Within r2SCAN meta-GGA, a Ga atom (neighbours O at 1.84, 1.87 and 1.87 Å; nearest metal Zn at 2.56 Å; 2.09 Å from the defect) with the most spin in its sphere at an O vacancy (charge +1; the missing O was bonded to 2 Ga and 2 Zn; nearest metals Zn at 1.8 Å, Ga at 2.1 Å, Ga at 2.4 Å, Zn at 2.6 Å and Ga at 3.1 Å) in amorphous InGaZnO4 with a low mass density of 5.53 g cm⁻³ (remark: not checked against measurements; a learned potential made the glass; this method's Ga and In couplings were 30 to 70% too small in two measured radicals; the isotropic part lacks core polarization; this form is never the stable one in HSE06) is found to have a ⁶⁹Ga isotropic hyperfine coupling constant of 1370 MHz, a smallest-magnitude principal value of the ⁶⁹Ga hyperfine tensor of 1302 MHz, an intermediate-magnitude principal value of the ⁶⁹Ga hyperfine tensor of 1303 MHz and a gallium-69 principal hyperfine parameter A of largest magnitude of 1506 MHz.

A Ga atom (neighbours O at 1.93, 1.94, 1.98, 2.03 and 2.12 Å; nearest metal Ga at 2.99 Å; 4.5 Å from the defect) at an O vacancy (charge +1; the missing O was bonded to 3 Ga; nearest metals Ga at 1.7 Å, Ga at 1.9 Å, Ga at 2.1 Å, Ga at 3.0 Å and Ga at 3.5 Å) in non-crystalline Ga2O3 was studied in HSE06 on r²SCAN geometries (remark: not checked against measurements; a learned potential made the glass; this method's Ga and In couplings were 30 to 70% too small in two measured radicals; the isotropic part lacks core polarization; this form is never the stable one in HSE06), where its ⁶⁹Ga isotropic hyperfine coupling constant equals 81.0 MHz, its smallest-magnitude principal value of the ⁶⁹Ga hyperfine tensor equals 77.0 MHz, its intermediate-magnitude principal value of the ⁶⁹Ga hyperfine tensor equals 77.0 MHz and its gallium-69 principal hyperfine parameter A of largest magnitude equals 89.0 MHz.